First-principles data

Within ωB97M-V//ωB97X-D3(BJ), the gas-phase dissociative ionization e⁻ + Mo(PhEt)2 → Mo(PhEt) + PhEt⁺ + 2 e⁻ (PhEt: ethylbenzene) (remark: not checked against measurements) is found to have a thermodynamic threshold (T = 0 K) of 12.09 eV. cation-anion co-doped m-HfO₂ (P21/c), La on 3.12% of cation sites, F on 1.56% of anion sites (stress-free, one quasi-random Hf31LaO63F cell) was studied in r2SCAN+rVV10, where its density (ρ) equals 10.034 g/cm3 and its effective frequency of the polar lattice vibrations equals 339 1/cm. gaseous SeH(NHMe) (name: hydrido(methylamido)selenium) was studied in PBE0-D3(BJ)//ωB97X-D3(BJ) (remark: not checked against measurements), where its vertical IP equals 8.99 eV, its ionization energy (adiabatic) equals 7.89 eV, its adiabatic electron affinity EA_ad (anion fragments into a weakly bound complex) equals 0.40 eV and its VDE of the anion (dissociated into weakly bound fragments) equals 2.53 eV. Within harmonic transition-state theory on optB88-vdW//rev-vdW-DF2, scission of TiH* into Ti* and H* on a TiN(100) surface exposing both N and Ti (remark: the same calculation in rev-vdW-DF2 missed its lab check on barriers) is found to have a log10 of the forward rate constant in s⁻¹ at 200 °C of 1.4, a log10 of the forward rate constant in s⁻¹ at 300 °C of 3.4, a log10 of the forward rate constant in s⁻¹ at 400 °C of 4.7 and a log₁₀(k_−1/s⁻¹), reverse step, per site with θ = 1 for each reacting adsorbate, T = 300 °C of 10.9. Within r²SCAN, interstitial O in a stack of orthorhombic Hf0.5Zr0.5O2 between TiN(111) electrodes with 5.6 more O per nm² (2.6 Å inside the electrode from interface 1, 6.3×10¹³ per cm²) (remark: one site in one model; the oxide holds a little charge at the Fermi level; only its sign was checked against measurements) is found to have a change in electron barrier height, ΔΦB,n (positive = higher EWF) of 0.03 eV. Within DFT-LDA, wurtzite Al0.83Sc0.17N with compensating vacancies on 2.08% of the cation sites and compensating vacancies on 2.08% of the N sites (stress-free, one quasi-random Al39Sc8N47 cell, uniform polarization reversal through the layered hexagonal structure) (remark: not checked against measurements) is found to have a transition-state energy for polarization switching, relative to the initial polar state of 82.2 meV per formula unit and a reaction energy of polarization switching, E_final − E_initial, without dopant rearrangement of 2.3 meV per formula unit. Within r2SCAN+rVV10, the reaction Al-O + NH3 → Al-NH2 + H-O of one molecule with one Al-O bond in amorphous HfAl2O5 (at one 1.82 Å bond picked as typical, with the attacked Al bonded to 5 O, and the leaving O to 3 Al at angles of 98° and 132° to the bond) (remark: this method missed its lab check on reaction energies; a learned potential made the glass; other bonds change too; the search is unsure in glasses with a metal; the attacked bond doesn't fully break) is found to have a reaction free energy (25 °C, 1 bar of each gas) of 2.14 eV, a reaction free energy (400 °C, 1 bar of each gas) of 2.81 eV and a reaction free energy (900 °C, 1 bar of each gas) of 3.66 eV. Within HSE, interstitial H next to interstitial N in wurtzite AlN (P63mc) (in its lowest form at each charge) (remark: not checked against measurements) is found to have a (+/0) charge transition level above the VBM of 1.89 eV, a shift per unit pressure of the (+1/0) defect level measured from the valence band edge, ET − EV of -7 meV/GPa and a d(EC − ET)/dp, +1/0 level of 50 meV/GPa. Within LAK + Boltzmann transport with a constant mean free path, ZrCuSi (Pnma) (r2SCAN structure, axes b < a < c) (remark: the same calculation in r2SCAN missed its lab check) is found to have a Hall carrier concentration nH at 295 K (from the magnitude of the mean RH) of 2.14 ×10²² cm⁻³ and a Hall mobility per nanometre of carrier mean free path (T = 295 K) of 1.49 cm² V⁻¹ s⁻¹. Within transition-state theory on rev-vdW-DF2//r2SCAN+rVV10, tetrakis(ethylmethylamido)hafnium adsorbed on bare W(110) (1.13 nm² cell, gas at 10 Pa) (remark: this method missed its lab check on desorption; crowded by its periodic images) is found to have a log10 θeq of the intact molecule at 250 °C, neglecting reactions of 0.0. the gas-phase ion-pair formation e⁻ + SiH3(CH2Ph) → SiH3⁻ + CH2Ph⁺ + e⁻ was studied in B2GP-PLYP-D3(BJ)//ωB97X-D3(BJ) (remark: not checked against measurements), where its thermodynamic threshold (T = 0 K) equals 9.05 eV. Within r²SCAN, a Clᵢ center in RuAl (Pm-3m) (most stable site, Cl next to 2 Al and 4 Ru) (remark: rough, from a coarse k-mesh) is found to have a defect relaxation volume of 20.8 Å3.